DFT results

| Crystal | Space group | Functional | Weiss temperature [K] |
|---|---|---|---|
| triclinic C8H16CuN8Pt | P-1 | r²SCAN+rVV10 | 0.035 |
| rhombohedral RhSc6O12 | R-3 | r²SCAN | 16 |
| monoclinic manganese(II) hydrogen sulfate | P21/c | r²SCAN+U | -12 |
| trigonal Mn2KCs3Cl8 | P-3m1 | r²SCAN+U+rVV10 | -3.1 |
| CaFe2O(BO3)2 | R32 | r²SCAN+U | -680 |
| monoclinic CuN2F2 | C2/m | r²SCAN+rVV10 | -6.4 |
| MnH2S2 | C2/m | r²SCAN+rVV10 | 71 |
| defect pyrochlore Fe2CsF6 | Pnma | r²SCAN+U | -199 |
| tetragonal SnMnTl2Te4 | I-42m | r²SCAN+rVV10 | -97 |
| monoclinic manganese(II) phosphate | P21/c | r²SCAN+U | -45 |
| Co2(CO3)Cl2 | P21/m | r²SCAN+U+rVV10 | -11 |
| monoclinic CrCsAs2O7 | P21/c | r²SCAN+U | 1.2 |
| Sc5Al | Cmmm | r²SCAN | 111 |
| MnSb2O6Se | C2/c | r²SCAN+U | -16 |
| monoclinic RuCoSr2O6 | C2/m | r²SCAN | -105 |
| orthorhombic NiCoY2 | Amm2 | r²SCAN | 525 |